Calculated properties

amorphous InGa3Zn2O8 capped with amorphous Al2O3, Zn atom (bonded to 5 O at 2.00 to 2.27 Å; bonded to the added O; 5.8 Å into the amorphous InGa3Zn2O8 from the interface) at interstitial O (charge 0; 6.4 Å into the amorphous InGa3Zn2O8 from the interface) in a stack by HSE06 ΔSCF (remark: atoms' shifts narrowly missed their lab check; one small model of the interface; includes a wider rearrangement of the stack; atoms move off their sites) → Zn 2p CLS vs. the same atom with the defect absent -0.11 eV
transition state of the gas-phase ligand exchange Sn(N(CH3)2)4 + Al(CH3)3 → Sn(N(CH3)2)3(CH3) + Al(N(CH3)2)(CH3)2, singlet reaction channel by ωB97X-D3(BJ) → modulus of the imaginary frequency ω‡ 38 cm-1, Hirshfeld group charge Q of the atoms originating from the first reactant -0.10 e
CuAu-type As2GaIn, Be_{Ga}-Si_{In} associate, In and Ga in alternate (001) planes (the real alloy is mostly random), charge 0, C1 symmetry, local vibrational mode: the 2nd highest of 6 by HSE06 at r2SCAN's lattice → harmonic vibrational frequency (64-site supercell, single k-point) 430 cm-1
amorphous In-Ga mixed oxide with a molar In-to-Ga ratio of 3:1, In atom (bonded to 5 O; to 6 O without the defect; 3.32 Å from the defect) at an O vacancy holding two H (charge 0; as two H on metals; the missing O was bonded to 3 In and 1 Ga; nearest metals In at 2.1 Å, Ga at 2.2 Å, In at 2.3 Å, In at 2.4 Å and In at 3.3 Å) by LAK on r2SCAN geometries (remark: such values missed their lab check, which had only other elements; a learned potential made the glass; the sign means little, as η is near 1) → ¹¹⁵In quadrupole coupling C_Q (eQV_zz/h) 190 MHz
a-Si3N4 with F and NH after structural rearrangement, one impact of a neutral 15 eV Ar atom, normal incidence aimed 1.77 Å from H and 1.30 Å from N, the first 0.7 Å above the top and the second at the top, slab at 0 K, host's highest atom as depth zero with negative values above it by r2SCAN molecular dynamics (remark: one trajectory, not a mean; a learned potential made the glass) → potential energy gained by the system at time 1.3 fs -0.01 eV, potential energy gained by the system at time 8.8 fs 0.15 eV, potential energy gained by the system at time 16.3 fs 1.09 eV, potential energy gained by the system at time 25.3 fs 4.03 eV, potential energy gained by the system at time 35.8 fs 6.58 eV, potential energy gained by the system at time 40.3 fs 7.90 eV
ferroelectric LiO3Ta (R3c), Gd_{Ta} center by HSE → nearest-neighbour Gd–O distance, charge state +4 2.09 angstrom, distance of the Gd atom from the lattice site, charge +4 0.20 angstrom, nearest-neighbour Gd–O distance, charge state +3 2.10 angstrom, distance of the Gd atom from the lattice site, charge +3 0.14 angstrom, nearest-neighbour Gd–O distance, charge state +2 2.11 angstrom, distance of the Gd atom from the lattice site, charge +2 0.11 angstrom
CH3CNCH(CH2)CH2 adsorbed on the (100) facet of NiAl with Al as the terminating layer by optB88-vdW//rev-vdW-DF2 (remark: the same calculation in rev-vdW-DF2 missed its lab check) → formation energy E_f with respect to gaseous CH4, NH3 and H2 2.83 eV
isolated He atom on unsupported monolayer WSe2 (1H phase) with one upper-surface Se vacancy, in the upper-side physisorption well by HSE06-D3(BJ) on r2SCAN+rVV10 geometries → theoretical E_gap(Γ) for a sheet supercell of 80 atoms 1.74 eV